Compound; Space group; Functional; Result
Sr2Au4GaSn3; P-4m2; r2SCAN meta-GGA; "distance between the nearest gold and tin atoms 2.69 Å; distance between the nearest gold and gallium atoms 2.72 Å; distance between the nearest strontium and tin atoms 3.53 Å"
Er2Cu2O5; Pna2_1; r2SCAN meta-GGA; "distance between the nearest copper and oxygen atoms 1.92 Å; distance between the nearest erbium and oxygen atoms 2.19 Å"
Rb2PdI2Br2; Pmm2; r²SCAN+SOC; "spin-orbit-induced spin splitting in the valence band 0.00 meV; CB spin splitting 0.00 meV"
BaAg2F4; I4_1/a; r2SCAN meta-GGA; splitting of the top two valence bands 0.00 eV
NaAc3Mn2O9; P-3m1; r²SCAN+U; "TN 31 K; molecular-field ordering temperature 59 K; asymptotic Curie temperature -95 K; magnon bandwidth 9.9 meV; maximum magnon propagation speed 5.2 km/s; smallest spin wave velocity 2.5 km/s"
ScPd5Se; P4/mmm; r2SCAN meta-GGA; "⟨q_Bader⟩(Sc) 1.69 e; ⟨q_Bader⟩(Pd) -0.30 e; ⟨q_Bader⟩(Se) -0.21 e"
Rb4CuPu3O12; P1; r²SCAN+U; volume 16.4 A^3/atom
KMoO(P2O7); P2_1/c; r²SCAN+U; "DOS effective mass md* of the conduction band 14 m_0; electron effective density of states (Nc) at room temperature 1.3e+21 per cm³; energy offset of the next same-spin conduction band 0.00 eV; effective mass (holes) 7.2 m_0; hole density-of-states effective mass 12 m_0; effective density of states at the valence band edge at room temperature 1e+21 per cm³"
EuZnAsF; P4/nmm; r2SCAN meta-GGA; "number of electrons in occupied 4s states per As atom 1.6; DOS-weighted average of E − E_VBM over occupied As 4s states -11.78 eV; number of electrons in occupied 4p states per As atom 4.3; DOS-weighted average of E − E_VBM over occupied As 4p states -3.58 eV; number of electrons in occupied 2p states per F atom 5.5; DOS-weighted average of E − E_VBM over occupied F 2p states -7.33 eV"
CuCrTaO6; P42nm; r²SCAN+U; "ΔE_hull 116 meV atom⁻¹; mass per unit volume 7.03 g/cm³; spin-orbit-corrected formation energy per atom -2.020 eV per atom"
C14H9N3O3; P2_1; r²SCAN+rVV10; "⟨q_Bader⟩(C) 0.25 e; ⟨q_Bader⟩(H) 0.10 e; ⟨q_Bader⟩(O) -0.73 e; ⟨q_Bader⟩(N) -0.73 e"
Na2PbNpF8; Pmmm; r²SCAN+U; "calculated lowest direct bandgap 1.94 eV; bandgap calculated with spin–orbit coupling (SOC) 2.06 eV"